DFT results

crystal, symmetry, case, theory, relative volume change [%]
CdI2-type HfSe2, -, at a pressure of 3 GPa, r2SCAN+D3(BJ), -7.080
InGaSe2, P3m1, at 1.5 GPa, HSE06+D3, -5.611
PbSe2, "I4/mcm, tetragonal", at a pressure of 0.5 GPa, DFT (r2SCAN), -0.963
ScPtPd2, "P4/mmm, tetragonal", at a pressure of 5 GPa, DFT (r2SCAN), -2.599